CoNiAl2 (space group Cmcm) | MACE-MPA-0 (machine-learned potential) | Hill shear modulus 85.02 GPa | modulus of elasticity (Hill average) 219.9 GPa
Sn3SiGe4 (space group P-43m) | r2SCAN meta-GGA | Hill shear modulus 40.87 GPa | modulus of elasticity (Hill average) 99.92 GPa | enthalpy of mixing ΔH_mix from the F-43m end members SiGe and SnGe 33.01 meV atom⁻¹ | polycrystalline Poisson's ratio ν (Hill average) 0.223 | Vickers hardness predicted by an empirical model 6.171 GPa | longitudinal acoustic velocity (polycrystalline average) 4.672 km/s
Zn6SeTe5 (space group C2) | SevenNet-0+D3(BJ) (machine-learned potential) | Hill shear modulus 14.14 GPa | modulus of elasticity (Hill average) 38.75 GPa | polycrystalline Poisson's ratio ν (Hill average) 0.371 | longitudinal acoustic velocity (polycrystalline average) 3.494 km/s | isotropic aggregate VS 1.584 km/s | Debye temperature from elastic constants 176.7 K
La4PN3 (space group Pm-3m) | PET-OMAD-S (machine-learned potential) | Hill shear modulus 47.79 GPa | modulus of elasticity (Hill average) 128.8 GPa | highest Γ-point phonon frequency of the simulation cell 277.1 cm⁻¹ | polycrystalline Poisson's ratio ν (Hill average) 0.348 | longitudinal acoustic velocity (polycrystalline average) 5.711 km/s | isotropic aggregate VS 2.758 km/s
ScGaIn2O6 (space group R3) | DFT (PBE) | Hill shear modulus 69.37 GPa | modulus of elasticity (Hill average) 182.1 GPa | highest Γ-point phonon frequency of the simulation cell 609.4 cm⁻¹ | enthalpy of mixing ΔH_mix from the R3c end members ScInO3 and GaInO3 3.105 meV atom⁻¹ | polycrystalline Poisson's ratio ν (Hill average) 0.313 | longitudinal acoustic velocity (polycrystalline average) 6.481 km/s
InGaAl4As6 (space group C222) | PET-OMat-S (machine-learned potential) | Hill shear modulus 36.30 GPa | modulus of elasticity (Hill average) 91.16 GPa | highest Γ-point phonon frequency of the simulation cell 366.4 cm⁻¹ | enthalpy of mixing ΔH_mix from the I-4m2 end members GaAl2As3 and InAl2As3 1.343 meV atom⁻¹ | polycrystalline Poisson's ratio ν (Hill average) 0.256 | Vickers hardness predicted by an empirical model 5.481 GPa
PbSbAsO6 (space group P-31c) | SevenNet-l3i5 (machine-learned potential) | Hill shear modulus 45.17 GPa | modulus of elasticity (Hill average) 117.7 GPa | highest Γ-point phonon frequency of the simulation cell 678.8 cm⁻¹ | polycrystalline Poisson's ratio ν (Hill average) 0.302 | longitudinal acoustic velocity (polycrystalline average) 4.965 km/s | isotropic aggregate VS 2.643 km/s
Al2InGa2P3As2 (space group Cm) | PET-OMat-S (machine-learned potential) | Hill shear modulus 39.87 GPa | modulus of elasticity (Hill average) 100.0 GPa | highest Γ-point phonon frequency of the simulation cell 411.0 cm⁻¹ | enthalpy of mixing ΔH_mix from the Cm end members In3Ga2P3As2 and Al3Ga2P3As2 5.399 meV atom⁻¹
Ta4Nb2AsPC4 (space group Cm) | PET-OMAD-S (machine-learned potential) | Hill shear modulus 72.30 GPa | modulus of elasticity (Hill average) 194.8 GPa | highest Γ-point phonon frequency of the simulation cell 718.4 cm⁻¹ | enthalpy of mixing ΔH_mix from the Pm end members Ta2NbPC2 and Ta2NbAsC2 4.863 meV atom⁻¹ | polycrystalline Poisson's ratio ν (Hill average) 0.347 | longitudinal acoustic velocity (polycrystalline average) 5.411 km/s
Ti (titanium) (space group Fm-3m) | MEAM (force field) | Hill shear modulus 46.59 GPa | modulus of elasticity (Hill average) 122.3 GPa | stiffness matrix element C11 148.6 GPa | stiffness matrix element C12 88.74 GPa | stiffness matrix element C44 62.68 GPa | polycrystalline Poisson's ratio ν (Hill average) 0.312 [measured: Ti (P63/mmc): shear modulus 44.8 GPa (99.0% Ti), Young's modulus 103 GPa (298 K, wire); Ti (α (hcp), P63/mmc): Poisson's ratio 0.33 (293 K)]
Zr2Pt2GeSi (space group R3m) | PET-OMat-S+D3(BJ) (machine-learned potential) | Hill shear modulus 63.07 GPa | modulus of elasticity (Hill average) 167.4 GPa | stiffness matrix element C11 251.4 GPa | stiffness matrix element C12 120.9 GPa | stiffness matrix element C13 111.5 GPa | stiffness matrix element C33 259.1 GPa
In4N3Br3 (space group Cm) | MACE-MPA-0 (machine-learned potential) | Hill shear modulus 10.84 GPa | modulus of elasticity (Hill average) 29.26 GPa | highest Γ-point phonon frequency of the simulation cell 666.8 cm⁻¹ | polycrystalline Poisson's ratio ν (Hill average) 0.350 | longitudinal acoustic velocity (polycrystalline average) 3.092 km/s | isotropic aggregate VS 1.485 km/s
AlInO3 (space group C2/m) | SevenNet-l3i5 (machine-learned potential) | Hill shear modulus 61.31 GPa | modulus of elasticity (Hill average) 160.3 GPa | highest Γ-point phonon frequency of the simulation cell 766.1 cm⁻¹ | polycrystalline Poisson's ratio ν (Hill average) 0.308 | longitudinal acoustic velocity (polycrystalline average) 6.538 km/s | isotropic aggregate VS 3.446 km/s
Hf3TiC2N2 (space group P4mm) | PET-OMAD-S (machine-learned potential) | Hill shear modulus 167.9 GPa | modulus of elasticity (Hill average) 409.8 GPa | stiffness matrix element C11 459.6 GPa | stiffness matrix element C12 175.9 GPa | stiffness matrix element C13 92.62 GPa | stiffness matrix element C33 555.2 GPa
ordered CdSe0.5S0.5 (space group P-4m2) | DFT (PBEsol) | Hill shear modulus 16.32 GPa | modulus of elasticity (Hill average) 44.69 GPa | enthalpy of mixing ΔH_mix from the F-43m end members CdSe and CdS 5.754 meV atom⁻¹ | polycrystalline Poisson's ratio ν (Hill average) 0.369 | longitudinal acoustic velocity (polycrystalline average) 3.863 km/s | isotropic aggregate VS 1.761 km/s
PtCuGaAs (space group P3m1) | MACE-MPA-0 (machine-learned potential) | Hill shear modulus 21.62 GPa | modulus of elasticity (Hill average) 60.28 GPa | stiffness matrix element C11 107.1 GPa | stiffness matrix element C12 89.76 GPa | stiffness matrix element C13 67.48 GPa | stiffness matrix element C33 204.5 GPa
Rb3PtO2 (space group P42/mnm) | SevenNet-0+D3(BJ) (machine-learned potential) | Hill shear modulus 9.00 GPa | modulus of elasticity (Hill average) 24.28 GPa | stiffness matrix element C11 43.92 GPa | stiffness matrix element C12 33.41 GPa | stiffness matrix element C13 14.43 GPa | stiffness matrix element C33 37.12 GPa
Li4Mg4As3P (space group P-43m) | MACE-MPA-0 (machine-learned potential) | Hill shear modulus 34.81 GPa | modulus of elasticity (Hill average) 86.64 GPa | highest Γ-point phonon frequency of the simulation cell 368.2 cm⁻¹ | enthalpy of mixing ΔH_mix from the F-43m end members LiMgP and LiMgAs 7.789 meV atom⁻¹ | polycrystalline Poisson's ratio ν (Hill average) 0.244 | longitudinal acoustic velocity (polycrystalline average) 6.175 km/s
AuCu3Sn4 (space group P-3m1) | MACE-MPA-0 (machine-learned potential) | Hill shear modulus 21.99 GPa | modulus of elasticity (Hill average) 59.82 GPa | stiffness matrix element C11 94.32 GPa | stiffness matrix element C12 67.57 GPa | stiffness matrix element C13 48.90 GPa | stiffness matrix element C33 122.5 GPa
Pd (palladium) | MEAM (force field) | Hill shear modulus 49.76 GPa | modulus of elasticity (Hill average) 137.6 GPa | stiffness matrix element C11 234.7 GPa | stiffness matrix element C12 176.8 GPa | stiffness matrix element C44 71.53 GPa | polycrystalline Poisson's ratio ν (Hill average) 0.383 [measured: shear modulus 44.1 GPa (polycrystal, 293 K), Young's modulus 121 GPa (isotropic mean value), C11 224 GPa (fcc), C12 176.1 GPa (fcc), C44 72 GPa (fcc, 300 K), Poisson's ratio 0.39 (296 K, annealed)]
Sb4S3Te3 (space group Cm) | MACE-MPA-0+D3(BJ) (machine-learned potential) | Hill shear modulus 16.62 GPa | modulus of elasticity (Hill average) 44.29 GPa | polycrystalline Poisson's ratio ν (Hill average) 0.332
BiSi2NbO8 (space group I-4m2) | MACE-MPA-0 (machine-learned potential) | Hill shear modulus 61.70 GPa | modulus of elasticity (Hill average) 165.7 GPa | stiffness matrix element C11 273.0 GPa | stiffness matrix element C12 74.27 GPa | stiffness matrix element C13 134.5 GPa | stiffness matrix element C33 413.2 GPa
Sn3PbSe4 (space group Pm-3m) | DFT-LDA | Hill shear modulus 32.64 GPa | modulus of elasticity (Hill average) 83.36 GPa | stiffness matrix element C11 157.5 GPa | stiffness matrix element C12 14.63 GPa | stiffness matrix element C44 18.12 GPa | polycrystalline Poisson's ratio ν (Hill average) 0.277
In2GaSb3 (space group Pm) | DFT (PBE) (remark: doubtful) | Hill shear modulus 19.53 GPa | modulus of elasticity (Hill average) 50.20 GPa | polycrystalline Poisson's ratio ν (Hill average) 0.285 | Vickers hardness predicted by an empirical model 2.950 GPa